S-on-As defect near the interface of Al₂O₃ on an As-terminated In₀.₅Ga₀.₅As(001) substrate, distance from interface 1 4.0 Å, within In₀.₅Ga₀.₅As, upper (001) face ending in As and adjoining Al₂O₃; HSE06 (remark: one site in one model; shallow levels aren't counted); charge state stable throughout the band gap of In₀.₅Ga₀.₅As 1 e